Simulation summary

1. MnSc4S7 (Cm): LDA reflectivity at 58.4 nm (TDDFT) 13.0 %, reflectivity at 30.4 nm (TDDFT) 0.98 %, absorption length at 58.4 nm (TDDFT) 16.2 nm, absorption length at 30.4 nm (TDDFT) 14.8 nm
2. IrMgZn2 (Cmcm, orthorhombic): r²SCAN reflectivity at 58.4 nm (TDDFT) 4.15 %, reflectivity at 30.4 nm (TDDFT) 0.50 %, absorption length at 58.4 nm (TDDFT) 15.3 nm, absorption length at 30.4 nm (TDDFT) 19.6 nm